Calculated properties

compound & space group & measured & functional & result \\
\hline
ordered Sr0.5Ca0.5CO3 & P21 & - & r²SCAN & crystallographic density D_x 3.12 g/cm³; signed distance to the hull of all other phases (positive above) 34 meV atom⁻¹; crystal binding energy relative to isolated atoms 6.03 eV per atom \\
MoS2 (moly disulfide) & P63/mmc & density 5.05 g/cm³ (molybdenite) & HSE06+D3 & calculated direct band gap 2.27 eV; crystallographic density D_x 5.33 g/cm³; signed distance to the hull of all other phases (positive above) -263 meV atom⁻¹ \\